{"compound": "BaSb2Te4", "space_group": "Pnma", "method": "HSEsol", "calculated band gap [eV]": 0.76}
{"compound": "NaCrP2S6", "space_group": "Fdd2", "method": "HSE06 hybrid DFT", "calculated band gap [eV]": 3.02}
{"compound": "ordered Rb0.25K0.5Li0.25Ge0.5Si0.5", "space_group": "Pmmn", "method": "HSE06 hybrid DFT", "calculated band gap [eV]": 1.96}
{"compound": "TmAl3C3", "space_group": "P63/mmc", "method": "HSE06 hybrid DFT", "remark": "4f levels left out", "calculated band gap [eV]": 0.69}
{"compound": "Bi2Cd2Mn3In2Ga2Te8", "space_group": "Pmm2", "method": "HSE06 hybrid DFT", "calculated band gap [eV]": 0.79}
{"compound": "Rb2CdOF2", "space_group": "Immm", "method": "r²SCAN+rVV10", "calculated band gap [eV]": 1.60}
{"compound": "Cs3CI2", "space_group": "R-3c", "method": "r2SCAN meta-GGA", "calculated band gap [eV]": 2.56}
{"compound": "Ti3B2", "space_group": "P4/mbm", "method": "r2SCAN meta-GGA", "calculated band gap [eV]": 0.00}
{"compound": "ScSn2SbS6", "space_group": "Pc", "method": "HSE06+D3", "calculated band gap [eV]": 1.49}
{"compound": "AgBe2InTe4", "space_group": "I-4", "method": "HSE06 hybrid DFT", "calculated band gap [eV]": 1.64}
{"compound": "Na2Cu3O4", "space_group": "Pnma", "method": "r²SCANh", "calculated band gap [eV]": 0.00}
{"compound": "Ba2ZnMoO6", "space_group": "Fm-3m", "method": "DD-r²SCANH with spin-orbit coupling", "calculated band gap [eV]": 4.21}
{"compound": "Cu2VS2", "space_group": "P-1", "method": "r²SCAN+rVV10", "calculated band gap [eV]": 0.00}
{"compound": "B21C2", "space_group": "C2/m", "method": "r2SCAN meta-GGA", "calculated band gap [eV]": 1.10}
{"compound": "Be3Bi2P4", "space_group": "P1", "method": "r²SCAN+rVV10", "calculated band gap [eV]": 0.00}
{"compound": "Sb2SiTe5", "space_group": "P-1", "system": "NSP calculation", "method": "r²SCAN+rVV10", "calculated band gap [eV]": 0.00}
{"compound": "NaCl-type AgI", "method": "HSE06 hybrid DFT", "calculated band gap [eV]": 1.82, "measured": "AgI (phase not stated): band gap = 2.82 eV"}
{"compound": "HfMnAl", "space_group": "Imma", "method": "r2SCAN meta-GGA", "calculated band gap [eV]": 0.00}
{"compound": "W3Pb", "space_group": "C2/m", "method": "r2SCAN meta-GGA", "calculated band gap [eV]": 0.00}
{"compound": "NiAgZnBi2", "space_group": "P4/nmm", "method": "r²SCAN+rVV10", "calculated band gap [eV]": 0.00}
{"compound": "GaRuO4", "space_group": "P21/c", "method": "r2SCAN meta-GGA", "calculated band gap [eV]": 0.47}
{"compound": "LiMnO2", "space_group": "I41/a", "method": "r²SCANh", "calculated band gap [eV]": 2.35}
{"compound": "Co2Sn3Te3", "space_group": "R-3", "method": "DD-r²SCANH with spin-orbit coupling", "calculated band gap [eV]": 0.90}
{"compound": "MgInGaO4", "space_group": "R3m", "method": "HSE06 hybrid DFT", "calculated band gap [eV]": 3.75}
{"compound": "Sr3YFeN4", "space_group": "P21/c", "method": "r2SCAN meta-GGA", "calculated band gap [eV]": 0.16}
{"compound": "YMg2O2(PO4)", "space_group": "Cmc21", "method": "r²SCAN+rVV10", "calculated band gap [eV]": 4.70}
{"compound": "GeSe3", "space_group": "Cmce", "method": "r²SCAN+rVV10", "calculated band gap [eV]": 1.30, "measured": "GeSe3 (amorphous): optical gap = 2.12 eV (film, evaporated, annealed at 250 C, Tauc plot)"}
{"compound": "Mn2CoGe", "space_group": "Imm2", "method": "r2SCAN meta-GGA", "calculated band gap [eV]": 0.00}
{"compound": "Na8ZnMn2O3F8", "space_group": "P3m1", "method": "HSE06 hybrid DFT", "calculated band gap [eV]": 1.97}
{"compound": "Mn4O5(OH)3", "space_group": "P1", "method": "r²SCAN+U", "calculated band gap [eV]": 0.17}
{"compound": "RbLuZnWO6", "space_group": "P21", "method": "r²SCANh", "calculated band gap [eV]": 4.62}
{"compound": "Li2CaC4", "space_group": "Pnma", "method": "r2SCAN meta-GGA", "calculated band gap [eV]": 3.29}